1. MgSi2B12 (space group Pnma), H interstitial (H(i)): hybrid DFT (HSE06) trap level E_t − E_v (-/+) 1.81 eV, trap depth E_c − E_t (-/+) 0.83 eV